Hg3 K6 Pb1 Sn2 (space group Cmcm, no. 63)
functional: r2SCAN with spin-orbit coupling
band gap by r2SCAN with spin-orbit coupling: 0.36 eV

Hg2 Po1 Te1 (space group Pbam, no. 55)
functional: r2SCAN with spin-orbit coupling
band gap by r2SCAN with spin-orbit coupling: 0.16 eV

Pb2 Se3 Sn1 Sr1 Te1 (space group Pmmm, no. 47)
functional: r2SCAN with spin-orbit coupling
band gap by r2SCAN with spin-orbit coupling: 0.00 eV

Ca1 Pb2 Sn1 Te4 (space group P4/mmm, no. 123)
functional: r2SCAN with spin-orbit coupling
band gap by r2SCAN with spin-orbit coupling: 0.00 eV

Ca1 Mg1 Pb1 (space group Pnma, no. 62)
functional: r2SCAN with spin-orbit coupling
band gap by r2SCAN with spin-orbit coupling: 0.00 eV